DFT results

- AlInTe<sub>3</sub> [Cc]: r2SCAN+rVV10 shifted to the HSE06 gap calculated energy difference ΔE (absorption onset minus band gap) 0.33 eV, photon energy at which the direct absorption coefficient reaches 10 μm⁻¹ 2.23 eV, linear absorption coefficient (direct transitions, 589 nm) 5.2 per μm, ideal solar cell efficiency for a 0.5 μm thick absorber with direct absorption only 19.4 %
- CeCuS2 [P21/c]: r2SCAN shifted to the HSE06 gap calculated energy difference ΔE (absorption onset minus band gap) 0.01 eV, photon energy at which the direct absorption coefficient reaches 10 μm⁻¹ 2.28 eV, linear absorption coefficient (direct transitions, 589 nm) 1.1 per μm, ideal solar cell efficiency for a 0.5 μm thick absorber with direct absorption only 19.8 %